Computed values

## LaIr₂PdAl₄(10-10) (R-3m), t_film = 4.9 Å
r2SCAN results
work function: 3.8 eV